Simulation summary

When AgMnF6 (space group P-1) is calculated with Boltzmann equation in r2SCAN+U (remark: without scattering by spins), the ratio of the lattice thermal conductivity in r2SCAN+U at 300 K in the best direction to that in the worst is 1.8, the lattice thermal conductivity in r2SCAN+U at 300 K in the worst direction is 1.99 W/(m K) and the mean lattice thermal conductivity at 300 K by the Boltzmann equation in r2SCAN+U is 2.96 W/(m K).
We ran Boltzmann equation in r2SCAN+U on TaVO4 (space group I4_1md, #109) (remark: without scattering by spins) and found that its ratio of the lattice thermal conductivity in r2SCAN+U at 300 K in the best direction to that in the worst is 1, its lattice thermal conductivity in r2SCAN+U at 300 K in the worst direction is 10.98 W/(m K) and its mean lattice thermal conductivity at 300 K by the Boltzmann equation in r2SCAN+U is 11.34 W/(m K).
When Mg3VO4 (space group P2/c, #13) is calculated with Boltzmann equation in r2SCAN+U (remark: without scattering by spins), the ratio of the lattice thermal conductivity in r2SCAN+U at 300 K in the best direction to that in the worst is 1.3, the lattice thermal conductivity in r2SCAN+U at 300 K in the worst direction is 19.62 W/(m K) and the mean lattice thermal conductivity at 300 K by the Boltzmann equation in r2SCAN+U is 23.22 W/(m K).
We ran Boltzmann equation in r2SCAN+U on RbCrTiV2O8 (space group P-1, #2) (remark: without scattering by spins) and found that its ratio of the lattice thermal conductivity in r2SCAN+U at 300 K in the best direction to that in the worst is 2.9, its lattice thermal conductivity in r2SCAN+U at 300 K in the worst direction is 2.99 W/(m K) and its mean lattice thermal conductivity at 300 K by the Boltzmann equation in r2SCAN+U is 5.01 W/(m K).
When Zn2CrTa2O8 (space group P-1) is calculated with Boltzmann equation in r2SCAN+U (remark: without scattering by spins), the ratio of the lattice thermal conductivity in r2SCAN+U at 300 K in the best direction to that in the worst is 1.9, the lattice thermal conductivity in r2SCAN+U at 300 K in the worst direction is 2.56 W/(m K) and the mean lattice thermal conductivity at 300 K by the Boltzmann equation in r2SCAN+U is 3.69 W/(m K).
We ran Boltzmann equation in r2SCAN+U on Ni2(SO4)3 (space group R-3, #148) (remark: without scattering by spins) and found that its ratio of the lattice thermal conductivity in r2SCAN+U at 300 K in the best direction to that in the worst is 1.1, its lattice thermal conductivity in r2SCAN+U at 300 K in the worst direction is 2.08 W/(m K) and its mean lattice thermal conductivity at 300 K by the Boltzmann equation in r2SCAN+U is 2.28 W/(m K).
When Ni5O8 (space group R-3m, #166) is calculated with Boltzmann equation in r2SCAN+U (remark: without scattering by spins), the ratio of the lattice thermal conductivity in r2SCAN+U at 300 K in the best direction to that in the worst is 3, the lattice thermal conductivity in r2SCAN+U at 300 K in the worst direction is 12.83 W/(m K) and the mean lattice thermal conductivity at 300 K by the Boltzmann equation in r2SCAN+U is 30.02 W/(m K).
We ran Boltzmann equation in r2SCAN+U on KFePtO4 (space group P2_1/m, #11) (remark: without scattering by spins) and found that its ratio of the lattice thermal conductivity in r2SCAN+U at 300 K in the best direction to that in the worst is 6, its lattice thermal conductivity in r2SCAN+U at 300 K in the worst direction is 2.60 W/(m K) and its mean lattice thermal conductivity at 300 K by the Boltzmann equation in r2SCAN+U is 8.92 W/(m K).